{"compound": "methyl-functionalized amorphous SiO₂ (model of SiOCH) with 2.8 Si-CH₃/nm² and 1.4 OH/nm²", "system": "reaction WF6 → WF5* + F* (opening one of the surface's Si-O bonds), cell footprint 1.45 nm²", "method": "HSE06-D3(BJ)//r2SCAN+rVV10", "remark": "r2SCAN+rVV10 missed its lab check on barriers; one patch of a glass that a learned potential made; the slab may have a lower form", "activation barrier relative to the adsorbed state [eV]": 1.12, "apparent barrier (transition state vs. separated reactants) [eV]": 0.55}
{"compound": "pristine wurtzite ZnO(10-10)", "system": "reaction MoO2Cl2 → MoO2Cl* + Cl* (dissociative adsorption), cell cross-section 1.34 nm² parallel to the surface", "method": "rev-vdW-DF2//r2SCAN+rVV10", "remark": "r2SCAN+rVV10 missed its lab check on barriers; a lower path may exist", "E_a from the adsorbed state [eV]": 0.23, "apparent activation energy (TS relative to the separated reactants) [eV]": -1.77, "reverse reaction barrier [eV]": 0.87}
{"compound": "Si(110):H with one Si–H bond per top-layer atom", "system": "reaction Si-H* + SiH3Cl → Si-SiH2Cl* + H2, cell footprint 1.25 nm²", "method": "rev-vdW-DF2//r2SCAN+rVV10", "remark": "r2SCAN+rVV10 missed its lab check on barriers", "activation barrier relative to the adsorbed state [eV]": 2.09, "apparent barrier (transition state vs. separated reactants) [eV]": 1.88}
{"compound": "Ge(100)-(2×1) with H-Ge-Ge-H surface dimers (one H per dimer atom)", "system": "reaction Ge-H* + BuSH → Ge-SBu* + H2 (BuSH = butanethiol), cell footprint 1.28 nm²", "method": "optB88-vdW//r2SCAN+rVV10", "remark": "r2SCAN+rVV10 missed its lab check on barriers", "activation barrier relative to the adsorbed state [eV]": 1.54, "apparent barrier (transition state vs. separated reactants) [eV]": 1.04}
{"compound": "a-HfO₂ (6.7 OH/nm²)", "system": "reaction O-H* + butanal → O-(butanal·H)*, cell footprint 1.19 nm²", "method": "HSE06-D3(BJ)//r2SCAN+rVV10", "remark": "r2SCAN+rVV10 missed its lab check on barriers; one patch of a glass that a learned potential made; other bonds change too", "activation barrier relative to the adsorbed state [eV]": 0.68, "apparent barrier (transition state vs. separated reactants) [eV]": -0.55}
{"compound": "otherwise clean silicon (001)-(2×1) surface whose top atomic layer is germanium", "system": "reaction PH2* → PH* + H* (decomposition of an adsorbed fragment; the group's H moves to a surface Ge atom that is two bonds from its site, and its P atom bonds to a surface Ge atom that is two bonds from its site) at the two atoms of one dimer (Ge-PH2 and Ge-H), cell cross-section 2.36 nm² parallel to the surface", "method": "HSE06-D3(BJ)//r2SCAN+rVV10", "remark": "r2SCAN+rVV10 missed its lab check on barriers; a spin crossing wasn't calculated; a state with two lone dangling bonds may have a lower, spin-polarized form", "activation energy E_a [eV]": 1.31, "reverse reaction barrier [eV]": 0.83}
{"compound": "fluorinated alpha-Al₂O₃(0001), 15.3 F/nm²", "system": "ligand transfer F* + NbCl5 → Cl* + NbFCl4, which hands Cl to a top Al atom (originally bonded to 3 O and 3 F), simulation cell with a 1.37 nm² cross-section parallel to the surface", "method": "ωB97M-V//r2SCAN+rVV10", "remark": "r2SCAN+rVV10 missed its lab check on barriers; a surface atom is also pulled from its site; the products lie above the transition state; the saddle covers only part of the step", "E_a from the adsorbed state [eV]": 1.88, "energy of the transition state relative to the isolated reactants [eV]": 1.47}
{"compound": "clean (0001) facet of Ru", "system": "reaction PhPO3H2 → C6H6O3P* + H* (by O-H scission; PhPO3H2 = phenylphosphonic acid), cell footprint 1.01 nm²", "method": "RPBE//r2SCAN+rVV10", "remark": "r2SCAN+rVV10 missed its lab check on barriers", "activation barrier relative to the adsorbed state [eV]": 0.39, "apparent barrier (transition state vs. separated reactants) [eV]": -0.40}
{"compound": "Cu2O(100) with 5.6 bridging OH per nm² (a model of copper's native oxide)", "system": "reaction O-H* + WF6 → O-WF5* + HF, 1.43 nm² cell", "method": "optB88-vdW//r2SCAN+rVV10", "remark": "r2SCAN+rVV10 missed its lab check on barriers", "activation barrier relative to the adsorbed state [eV]": 0.63, "apparent barrier (transition state vs. separated reactants) [eV]": 0.00}
{"compound": "clean GeO₂(110) (rutile)", "system": "etch step *Ge + *OH + HF(g) → *Ge-F + H2O(g) (HF turning OH into H2O; once the site has reacted with 1 HF), simulation cell with a 1.07 nm² cross-section parallel to the surface", "method": "HSE06-D3(BJ)//r2SCAN+rVV10", "remark": "not checked against measurements; sensitive to the slab's thickness", "E_a from the adsorbed state [eV]": 0.13, "energy of the transition state relative to the isolated reactants [eV]": -0.38, "reverse activation barrier relative to the adsorbed products [eV]": 0.12}
{"compound": "pristine (100) surface of TiN", "system": "reaction RuCp2 → C10H9Ru* + H* (by C-H scission, on the surface's metal atoms; RuCp2 = bis(cyclopentadienyl)ruthenium) at a full inhibitor layer of bis(dimethylamino)dimethylsilane (bound by SiMe2(NMe2)2 → SiC4H12N* + C2H6N*; 1.1 per nm²), cell footprint 1.78 nm²", "method": "optB88-vdW//r2SCAN+rVV10", "remark": "not checked against measurements; its electronic state is in doubt", "activation barrier relative to the adsorbed state [eV]": 1.90}
{"compound": "otherwise adsorbate-free In₀.₂₅Ga₀.₇₅N(10-10) surface", "system": "reaction H* + H* → H2(g) (recombinative desorption) at two bonded surface atoms (Ga-H and N-H), cell cross-section 1.39 nm² parallel to the surface", "method": "r2SCAN+rVV10", "remark": "this method missed its lab check on barriers; one random arrangement of the alloy", "activation energy E_a [eV]": 2.40, "E_a,rev (from adsorbed products) [eV]": 0.67}
{"compound": "otherwise clean Si(001)-2×1 with one P atom at the nearest like top-layer site not bonded to the site", "system": "reaction H* + H* → H2(g) (recombinative desorption) at the two atoms of one dimer (Si-H and Si-H), cell cross-section 2.36 nm² parallel to the surface", "method": "r2SCAN+rVV10", "remark": "this method missed its lab check on barriers", "activation energy E_a [eV]": 2.57, "E_a,rev (from adsorbed products) [eV]": 0.49}
{"compound": "otherwise clean GaN(10-10)", "system": "reaction Ga(CH3)2* + H* → GaCH3* + CH4(g) (elimination from an adsorbed fragment; the group's CH3 leaves with the other site's H) at two bonded surface atoms (Ga-H and N-Ga(CH3)2), 1.32 nm² cell", "method": "RPBE//r2SCAN+rVV10", "remark": "not checked against measurements", "activation energy E_a [eV]": 2.06, "E_a,rev (from adsorbed products) [eV]": 1.74}
{"compound": "clean (110) facet of Mo", "system": "reaction Mo(NMe2)4 → C8H23MoN4* + H* (by C-H scission; Mo(NMe2)4 = tetrakis(dimethylamido)molybdenum) at a full inhibitor layer of acetic acid (bound by AcOH → C2H3O* + O* + ½ H2; 3.9 per nm²), cell footprint 1.54 nm²", "method": "optB88-vdW//r2SCAN+rVV10", "remark": "not checked against measurements; an unconfirmed saddle; the adsorbed precursor is ionized, so this holds only at about one per cell", "activation barrier relative to the adsorbed state [eV]": 1.27}
{"compound": "bare Pt(111)", "system": "reaction RuO4 → RuO3* + O* (dissociative adsorption), 1.07 nm² cell", "method": "rev-vdW-DF2//r2SCAN+rVV10", "remark": "r2SCAN+rVV10 missed its lab check on barriers; a structure isn't fully relaxed; its electronic state is in doubt", "E_a from the adsorbed state [eV]": 0.64}
{"compound": "bare Rh(111)", "system": "reaction F* + BF2* → BF3 (ligand's removal by a reducing agent's fragment; following BF3 → BF2* + F*; the grafted B is bonded to two Rh of the surface), 0.99 nm² cell", "method": "r2SCAN+rVV10", "remark": "not checked against measurements; r2SCAN+rVV10's magnetism here may be an artefact", "activation energy E_a [eV]": 0.14, "E_a,rev (from adsorbed products) [eV]": 0.98, "overall activation energy, largest rise from any state to a later one, with desorption included [eV]": 0.36}
{"compound": "amorphous Si₃N₄ with 4.3 NH₂ and 4.3 NH per 100 Å² of surface", "system": "reaction MeSH → SMe* + H* (by S-H scission, opening one of the surface's Si-N bonds; MeSH = methanethiol), cell footprint 1.16 nm²", "method": "ωB97M-V//r2SCAN+rVV10", "remark": "r2SCAN+rVV10 missed its lab check on barriers; its edge-sharing tetrahedra may be unusually reactive; one patch of a glass that a learned potential made; the slab has a lower form", "activation barrier relative to the adsorbed state [eV]": 0.83, "apparent barrier (transition state vs. separated reactants) [eV]": 0.26}
{"compound": "adsorbate-free Si₀.₅Ge₀.₅(001)-(2×1) with its in-plane lattice constrained to that of Si (−2.0%)", "system": "reaction Al (adatom) + Si (top layer) → Al (top layer) + Si (adatom) (an adatom's exchange into the top layer), cell cross-section 2.36 nm² parallel to the surface", "method": "RPBE//r2SCAN+rVV10", "remark": "not checked against measurements; one random arrangement of the alloy", "activation energy E_a [eV]": 1.09, "ΔE‡_rev (referenced to an intermediate) [eV]": 0.64}
{"compound": "amorphous GeS2", "system": "reaction S-S + HF → S-F + H-S of one molecule with one S-S bond, at the bond with the lowest transition state found", "method": "r2SCAN+rVV10", "remark": "barely checked against measurements; a learned potential made the glass; probably about 0.2 eV too low, to judge by coupled cluster on molecules", "ΔE‡ relative to the molecule's lowest minimum beside the bond [eV]": 2.17}
{"compound": "clean (111) facet of Cu", "system": "reaction FC6H4NH2 → C6H5FN* + H* (by N-H scission), cell footprint 0.88 nm²", "method": "optB88-vdW//r2SCAN+rVV10", "remark": "r2SCAN+rVV10 missed its lab check on barriers", "activation barrier relative to the adsorbed state [eV]": 1.72, "apparent barrier (transition state vs. separated reactants) [eV]": 0.73}
{"compound": "bare W(110)", "system": "reaction [C5H7O2]* + WCl5 → Cl* + [C5H7O2]WCl4* at a full inhibitor layer of acetylacetone (enol) (bound by Hacac → C5H7O2* + ½ H2; 2.7 per nm²), 1.48 nm² cell", "method": "optB88-vdW//r2SCAN+rVV10", "remark": "not checked against measurements; from a constrained structure, not a true saddle; the adsorbed precursor is ionized, so this holds only at about one per cell; the top may be a constrained point on the way into the layer", "activation barrier relative to the adsorbed state [eV]": 1.18}
{"compound": "amorphous Ta2O5 with 4.7 OH per nm²", "system": "reaction O-H* + Mo(NtBu)2(NMe2)2 → O-Mo(NtBu)(NHtBu)(NMe2)2* (Mo(NtBu)2(NMe2)2 = bis(tert-butylimido)bis(dimethylamido)molybdenum), 1.27 nm² cell", "method": "r2SCAN+rVV10", "remark": "this method missed its lab check on barriers; a lower, reacted state exists; crowded by its periodic images; one patch of a glass that a learned potential made; the slab has a lower form", "activation barrier relative to the adsorbed state [eV]": 0.63}
{"compound": "clean silicon (001) surface with a 2×1 reconstruction", "system": "reaction Ga (adatom) + Si (top layer) → Ga (top layer) + Si (adatom) (an adatom's exchange into the top layer), cell cross-section 2.36 nm² parallel to the surface", "method": "HSE06-D3(BJ)//r2SCAN+rVV10", "remark": "not checked against measurements; a bare dimer is flat rather than buckled in some state", "activation energy E_a [eV]": 1.30, "reverse reaction barrier [eV]": 0.64}
{"compound": "Mo native oxide, modeled as a-MoO₃ with 4.1 OH/nm²", "system": "reaction O-H* + HfCp(OMe)3 → O-Hf(C5H5)(OMe)2* + MeOH (HfCp(OMe)3 = (cyclopentadienyl)trimethoxohafnium), cell footprint 1.46 nm²", "method": "r2SCAN+rVV10", "remark": "this method missed its lab check on barriers; from a constrained structure, not a true saddle; includes a rearrangement of the surface; one patch of a glass that a learned potential made", "activation barrier relative to the adsorbed state [eV]": 1.02}
{"compound": "amorphous WO₃ with an OH density of 4.1 nm⁻², as a model of native W oxide", "system": "reaction OH* + Hacac → acac* + H2O (Hacac = acetylacetone (enol)), cell footprint 1.46 nm²", "method": "HSE06-D3(BJ)//r2SCAN+rVV10", "remark": "r2SCAN+rVV10 missed its lab check on barriers; one patch of a glass that a learned potential made", "activation barrier relative to the adsorbed state [eV]": 1.30, "apparent barrier (transition state vs. separated reactants) [eV]": 0.23}
{"compound": "H-passivated Si₀.₇₅Ge₀.₂₅(001)-(2×1) strained to the Si lattice constant (−1.0%)", "system": "reaction Ge2H6(g) + H* → GeH3* + GeH4(g) (exchange with a surface group; the molecule's Ge atom gives one of its own H atoms to the leaving group, and takes the surface's) at a surface Si atom, cell cross-section 2.36 nm² parallel to the surface", "method": "RPBE//r2SCAN+rVV10", "remark": "not checked against measurements; one random arrangement of the alloy; the saddle covers only part of the step", "E_a from the adsorbed state [eV]": 1.18, "apparent activation energy (TS relative to the separated reactants) [eV]": 1.56, "E_a,rev (from adsorbed products) [eV]": 1.41, "overall activation energy, largest rise from any state to a later one, with desorption included [eV]": 1.56}